{"formula": "α-quartz SiO2", "sg": "P3221", "case": "Mg on Si's site next to interstitial F, charge -2, spin 1/2, about C1 symmetry, nucleus: O with 2 Si at 1.59 to 1.69 Å, 2.34 Å from the atom with the most spin", "xc": "HSE06 hybrid DFT", "oxygen-17 hyperfine interaction tensor eigenvalue closest to zero [MHz]": -1.76, "intermediate-magnitude principal value of the ¹⁷O hyperfine tensor [MHz]": -1.92, "¹⁷O principal hyperfine coupling constant (largest in magnitude) [MHz]": -31.3, "core spin-polarisation contribution to A_iso(¹⁷O) [MHz]": 7.67}